DFT results

Task: estimate the r2SCAN result for GeSb2Se2Te2 (R-3m).
Answer: a-axis lattice constant 4.155 angstrom, cell parameter along the c axis 38.32 angstrom, theoretical density 6.341 g/cm^3, nearest-neighbor distance averaged over all atoms 2.907 angstrom and separation of the closest pair of atoms 2.813 angstrom

Task: estimate the r2SCAN result for La2Ag2Sn3 (P21/m).
Answer: a-axis lattice constant 4.800 angstrom, cell length b 7.532 angstrom and cell parameter along the c axis 10.50 angstrom

Q: What does PBEsol give for a (101) film of Zr6C2N (about 10 Å thick ({301} on the underlying tetragonal axes))?
A: The a-axis lattice constant is 5.424 angstrom, the cell length b is 11.37 angstrom, the nearest-neighbor distance averaged over all atoms is 2.204 angstrom and the thickness between the outermost atoms is 7.894 angstrom.

Q: What does r2SCAN give for ε-W2C?
A: The a-axis lattice constant is 5.234 angstrom and the cell parameter along the c axis is 4.748 angstrom.
In the lab, it shows a = 5.184, c = 4.721 Å (ε-Fe2N type, powder, quenched from 2370-2670 K, neutron diffraction).